Computed values

[DFT (LDA)] InAl4P2As3 (No. 119): calculated largest gap near EF = 1.197 eV, calculated electronic gap between occupied and empty levels = 1.197 eV
[DFT-r2SCAN] HfTiS2Se2 (No. 12), nanosheet, 1 monolayer (remark: doubtful: it includes the strain energy of another functional's geometry): formation energy from the elements = -1.52 eV/atom
[vdW-DF] BaCuP2O7 (P-1): maximum atom-resolved spin moment = 0.000 Bohr magnetons
[TASK] (110)-oriented TaRuCoZn surface (No. 216), film thickness 16.9 Å: DOS within ~0.2 eV of EF = 0.389 states/eV per atom
[RS-DDH] Sn2OF5 (No. 12), nitrogen substitutional on oxygen, 1 in every 4 substituted (remark: doubtful: the run may have ended in a false, metastable or unconverged electronic or spin state): calculated largest gap near EF = 2.473 eV, calculated electronic gap between occupied and empty levels = 0.000 eV, maximum atom-resolved spin moment = 0.185 Bohr magnetons
[r²SCAN+D3(BJ)] InGa5Se5S (No. 8), nanosheet, 1 monolayer: cleavage energy Ecl = 0.27 J m⁻²
[DFT-r2SCAN] ordered Sn0.25Ge0.375Si0.375 (No. 38), aluminum substitutional on tin, 1 in every 8 substituted: lattice parameter a = 4.091 angstrom, length of lattice vector b = 8.171 angstrom, c lattice constant = 11.62 angstrom, average distance from the impurity site to the 4 nearest atoms = 2.453 angstrom, relative change in volume per atom = -1.127 %
[DFT-HSE06] (001)-oriented CsYbI3 surface (No. 62), film thickness 4.2 Å (remark: 4f levels left out): calculated smallest valence-to-conduction band gap at the same k-point = 4.058 eV
[DFT-PBEsol] Sc4Ag2ZnAl (No. 166), neutral aluminum-on-scandium antisite (8-fold site), vs. pure elements, 32 atoms/cell: defect formation energy = 0.39 eV
[rev-vdW-DF2] HfSnSe2Te2 (No. 164), neutral tin-on-selenium antisite, vs. pure elements, 24 atoms/cell (remark: doubtful: it includes the strain energy of another functional's geometry): defect formation energy = 1.22 eV
[DFT-PBEsol] V6MnCo (P4/mmm), neutral Mn-on-Co antisite, 32-atom cell: DOS within ~0.4 eV of EF = 0.891 states/eV per atom
[DFT-PBEsol] HfSeTe, neutral vacancy on the hafnium sublattice (next to 3 Se and 3 Te) in a sheet, 27-atom supercell: calculated largest gap near EF = 0.383 eV, calculated electronic gap between occupied and empty levels = 0.000 eV
[DFT (LDA)] Ir2Ni3 (No. 166): magnetization M = 0.09 Bohr magnetons per atom
[DFT-r2SCAN] CsRbCdNiF6 (No. 216) (remark: not the ground state): V/N = 15.6 Å3/atom
[DFT-PBEsol] Hg2MgBe2Se3Te2 (Cm): reciprocal of the direction-averaged inverse hole effective mass = 0.419 m0, modulus of rigidity (Hill average) = 20.47 GPa, Hill Young's modulus EH = 54.25 GPa, maximum phonon frequency at Γ (simulation cell) = 484.5 cm⁻¹, median photon energy of the optical transitions = 4.135 eV, E_mix (ref. Hg2Be3Se3Te2 and Hg2Mg3Se3Te2, both Cm) = 35.54 meV/atom
[DFT-r2SCAN] (101)-oriented BaAl2Si2 surface (No. 139), film thickness 4.0 Å (remark: doubtful: it includes the strain energy of another functional's geometry): γ_surf = 0.90 J m⁻²
[DFT (LDA)] Sc4Sb3Se (Cmmm): DOS within ~0.4 eV of EF = 0.358 states/eV per atom
[PBEsol+DMFT] (10-10)-oriented Ru3Co surface (No. 194), film thickness 9.1 Å: maximum PM-phase persistent d-shell moment = 0.553 Bohr magnetons, highest instantaneous on-site magnetic moment of the d electrons = 1.643 Bohr magnetons, effective mass enhancement = 1.485
[DFT-r2SCAN] (100)-oriented YInV2O8 surface (No. 119), film thickness 7.0 Å: VBM depth below vacuum = 7.68 eV
[DFT-r2SCAN] Rh2AgSe4 (No. 141), chlorine substitutional on selenium, 1 in every 16 substituted: DOS within ~0.4 eV of EF = 0.449 states/eV per atom
[DFT-HSE06] ScTi2Al4 (No. 139), hafnium substitutional on titanium, 1 in every 8 substituted: DOS within ~0.4 eV of EF = 0.612 states/eV per atom
[optB88-vdW] Ba3SrPd4Te4 (C2) (remark: doubtful: it includes the strain energy of another functional's geometry): formation energy from the elements = -1.25 eV/atom
[DFT-PBEsol] TaPd (P4/mmm), (110) surface, 3.9 Å film: DOS within ~0.2 eV of EF = 1.045 states/eV per atom
[DFT-r2SCAN] Hf4CuZn (No. 123), nickel substitutional on copper, 1 in every 4 substituted: DOS within ~0.4 eV of EF = 0.596 states/eV per atom